DFT results

V_O near the a-HfO2/a-InGa3Zn2O8 interface, 3-coordinated site (all Hf) in amorphous HfO2, 4.4 Å away from interface 1 by HISS (remark: one site in one model; shallow levels aren't counted; the defect moves or rebonds away from this site; a lower structure may be missing) => thermodynamically stable charge state for all Fermi levels in the gap of amorphous InGa3Zn2O8 2 e
Ge(110):H (1 H per top Ge), etch step (*Ge)(*GeH)2GeF + HF(g) + NH3(g) → (*Ge)(*GeH)GeF2 + *GeH2 + NH3(g) (HF breaking the Ge-Ge chain bond, with NH3 as the proton's relay), 1.36 nm² slab model by HSE06-D3(BJ)//r2SCAN+rVV10 (remark: its k-points omit Γ, so the gap may be too wide) => calculated electronic band gap of the thin slab prior to the step, with surface states included 2.48 eV, slab valence band maximum (VBM) including surface states, relative to vacuum, before reaction -5.36 eV, lowest unoccupied orbital energy of the initial slab on the absolute vacuum scale -2.88 eV, calculated transition-state bandgap of the thin slab with surface states 2.21 eV, calculated E_g (thin slab with surface states, after the step, any gaseous product desorbed) 2.41 eV, vacuum-referenced energy of the slab's highest occupied state after reaction and desorption of any volatile product -5.45 eV
amorphous Al2O3 with 7.2 OH per 100 Å² of surface, reaction GeH4 → GeH3* + H* (with the H going to the surface's O), slab cell with a surface area of 1.11 nm² by r2SCAN+rVV10 (remark: this method missed its lab check on barriers; one patch of a glass that a learned potential made; the slab has a lower form) => apparent activation energy relative to the separated reactants 1.15 eV
amorphous indium gallium zinc oxide with an atomic ratio of In:Ga:Zn = 5:1:6, O atom (bonded to 2 In and 1 Zn; 2.89 Å from the defect) at interstitial H (charge +1; as a hydroxyl; nearest metals Zn at 2.6 Å, In at 2.7 Å, In at 2.7 Å, In at 2.9 Å and Zn at 2.9 Å) by LAK on r2SCAN geometries (remark: such values missed their lab check; a learned potential made the glass) => C_Q(¹⁷O) 4.42 MHz
single S-for-Mo substitution in the uppermost atomic plane of Mo(100) by rev-vdW-DF2 (remark: run without spin, though it may be magnetic; metastable, as the impurity lies lower away from the site) => height of S relative to the top atomic plane of the clean surface -0.30 Å, off-site displacement of S 0.37 Å, shortest S–Mo distance 2.50 Å, AIM atomic charge q_S -0.92 e, maximum host-atom displacement 0.48 Å
gas-phase ligand exchange Rh(acac)(cod) + Al(CH3)3 → Rh(CH3)(cod) + Al(acac)(CH3)2, acac: acetylacetonate, cod: 1,5-cyclooctadiene by ωB97M-V on a saddle from the learned potential OrbMol-v2 (remark: not checked against measurements; DFT didn't confirm this saddle) => transition-state energy without ZPE or thermal corrections vs. the free reactants (singlet route, step 1 of 2) -70.0 kJ/mol
an adlayer of N(CH3)3 on Cu(111), 0.9 nm² cell by r2SCAN+rVV10//rev-vdW-DF2 => adsorption energy per adsorbate averaged over the adlayer, 1.1 per square nanometre, negative if bound -1.06 eV, adsorption energy per adsorbate averaged over the adlayer, 2.2 per square nanometre, negative if bound -0.88 eV
amorphous indium gallium zinc oxide with an atomic ratio of In:Ga:Zn = 2:1:3, In atom (neighbours O at 2.05, 2.06, 2.11, 2.23 and 2.63 Å; nearest metal In at 3.30 Å; 7.67 Å from the defect) at an O vacancy holding one H (charge 0; as H on metal; the missing O was bonded to 3 In and 1 Zn; nearest metals In at 2.0 Å, In at 2.1 Å, Zn at 2.4 Å, Zn at 3.2 Å and Zn at 3.2 Å) by DFT (r2SCAN) (remark: a learned potential made the glass; it may ionize in a larger cell; this form is never the stable one in HSE06) => site-projected s spin magnetisation (PAW sphere) 0.003 electrons, p-orbital spin population in the atom's PAW sphere 0.000 electrons, d contribution to the atomic spin moment inside the PAW sphere 0.000 electrons
the reaction SiH2Br* → SiHBr* + H* on W(110) by optB88-vdW//rev-vdW-DF2 (remark: not checked against measurements) => reaction energy for separately adsorbed reactants and products -0.39 eV
Ta–O bond cleavage in TaO(OH)2-OTaO(OH)2 (a cluster model of Ta2O5) by Cl⁻ in aqueous solution, 3 added explicit waters, c(etchant) = 1 mol/L, via initial addition of the new group to the metal by PBE0-D3(BJ)/SMD//B3LYP-D4 (remark: this method missed its lab check; includes the metal's uptake of water; the metal may hold too few waters; forms with a further bridge, which can be much lower, were left out) => free energy of the pre-reaction complex with respect to the isolated reactants at 25 °C -58.7 kJ/mol, G(TS1) − G(separated reactants) for Ta–Cl formation at 25 °C -23.3 kJ/mol, ΔG of the intermediate vs. separated reactants (bond intact, new ligand other than H2O on the metal, 25 °C) -42.9 kJ/mol, Gibbs free energy of TS2 (Ta–O bond cleavage) relative to the separated reactants at 25 °C -2.3 kJ/mol, G_rel of the product complex (25 °C, reference: infinitely separated reactants) -15.8 kJ/mol
perovskite SrTiO3 supercell of 4 formula units with 1 Ti replaced by Zn and 1 O removed, minimum-energy configuration among those sampled, fully optimized, Cm symmetry, a ≤ b ≤ c in pseudocubic notation by r2SCAN+rVV10 (remark: this method missed its lab check; the cell is polar, so this may be a frozen ferroelectric's response; its symmetry isn't settled; omits the quantum motion that keeps real SrTiO3 non-polar) => soft-mode frequency along the a axis 90 cm⁻¹, soft-mode wavenumber along b 82 cm⁻¹, frequency of the soft mode polarized along c 78 cm⁻¹, Δε_soft/ε_ion along a 0.24, soft-mode dielectric strength normalised to the sum over all polar phonons (E ∥ b) 0.30, soft-mode share of the c-axis lattice permittivity 0.88
V_O near the a-SiO2/a-InGaZnO4 interface, 5.9 Å into the amorphous SiO2 from interface 2, total charge 0, reaction: Si-Si + HF → Si-F + H-Si by HSE06 + transition-state theory with a kT/h prefactor (remark: one path at one site in one model; the reactants have a lower arrangement; not checked against measurements) => lg(k_f/s⁻¹), ZPE-corrected, at 125 °C -6.5, lg(k_f/s⁻¹), ZPE-corrected, at 400 °C 1.7